WC gives Zr3Sn(111) in Pm-3m (15.3 Å thick film) an electron work function of 4.15 eV.
HISS predicts that CoNi3Cu2(11-20) in P3m1 (4.9 Å thick film) has an electron work function of 4.25 eV.
v2-sregTM gives the (0001) surface of Fe3Si in P63/mmc (8.1 Å film) an electron work function of 4.86 eV.
PBEsol gives Ba5O4(100) in I4/m (8.7 Å thick film) an electron work function of 2.06 eV.
r2SCAN+SOC predicts that Sr8RhAu2(110) in C2/m (7.6 Å thick film) has an electron work function of 2.59 eV.
r2SCAN gives Br(Se) (next to 2 Ge and 1 Sn) in a sheet of ordered Sn0.5Ge0.5Se (1 out of 16) (remark: doubtful: it relaxed to a cell whose proportions differ from the given one's by over 8%) an electron work function of 3.93 eV.
PBEsol gives PdIn(100) in C2/m (12.2 Å thick film) an electron work function of 4.30 eV.
r2SCAN predicts that the (001) surface of Hf3NiGe2 in Pnma (10.2 Å film) has an electron work function of 4.24 eV.
r2SCAN+rVV10 predicts that MgRhCoSi(110) in F-43m (8.2 Å thick film) has an electron work function of 4.44 eV.
r2SCAN predicts that RhGe4(10-10) in P3121 (3.6 Å thick film) has an electron work function of 4.74 eV.
LDA predicts that a (10-10) thin film of MgZn2O3 (t_film ≈ 10 Å, surface ∥ parent {211}_cubic) has an electron work function of 5.53 eV.
r2SCAN predicts that LaZn3Si(100) in I4mm (6.2 Å thick film) has an electron work function of 3.57 eV.